r²SCAN+rVV10 run on Si(111) covered with hydrogen except at the reacting site, band of the Si-H stretch of SiH bonded to three Si (3 modes per cell) at the reacting site after the step SiH2Cl2(g) → SiHCl2* + H* (at two neighbouring top atoms (bare Si and bare Si)), 1.2 nm² cell (remark: the product may have lower forms) finished: harmonic vibrational frequency (intensity-weighted average) = 2174 cm-1, anharmonic wavenumber estimated from a Morse potential = 2096 cm-1, harmonic frequency of the deuterated isotopologue (D replacing H) = 1563 cm-1
rev-vdW-DF2 run on amorphous SiO2 after drying (1.4 free OH/nm², with strained, exposed Si), band of the rock of CH3 bonded to Si (the highest in wavenumber of 3 such; 3 modes per cell) at the reacting site after the step O-H* + SiMe3(NMe2) → O-SiMe3* + HNMe2, 1.5 nm² cell (remark: such values missed their lab check in r2SCAN+rVV10; one small patch, and a learned potential made the glass; the product may have lower forms) finished: harmonic vibrational frequency (intensity-weighted average) = 848 cm-1